the C54 TiSi2(001) / one sheet of h-BN / C54 TiSi2(001) junction, listed from the bottom up, matched at 1:4:1 surface cells, strained by up to 2.8%, each crystal's close-packed rows turned from the last one's by 29° then 29°, with a the shortest axis and c the longest, taking the sheet's zigzag rows by r²SCAN + Landauer transport (remark: this method missed its lab check on sharp joins of pure metals; an idealized interface) → areal resistance 7.71 fΩ m², mean electron reflection probability 79.6 %, area-normalized Landauer conductance 0.1032 ×10¹⁵ S/m²
bcc W(001)/W(001) interface with 8.3 × 10¹⁴ N atoms/cm² between the two sides, stack order bottom → top, close-packed rows ∥ by PBEsol + Landauer transport (remark: the same calculation in r2SCAN missed its lab check on sharp joins of pure metals; an idealized interface) → areal resistance 1.15 fΩ m², mean electron reflection probability 52.4 %, area-normalized Landauer conductance 0.4557 ×10¹⁵ S/m²
Σ3 (112)[1-10] symmetric tilt grain boundary in CsCl-type RuAl by LAK + Landauer transport (remark: the same calculation in r2SCAN missed its lab check on pure metals' clean boundaries) → areal resistance 0.698 fΩ m², mean electron reflection probability 48.8 %, area-normalized Landauer conductance 0.6988 ×10¹⁵ S/m²
the (11-23) twin boundary in WC-type TaN by r²SCAN + Landauer transport (remark: this method missed its lab check on pure metals' clean boundaries; sensitive to the cell, as the crystal has few channels) → areal resistance 52.2 fΩ m², mean electron reflection probability 58.8 %, area-normalized Landauer conductance 0.01127 ×10¹⁵ S/m²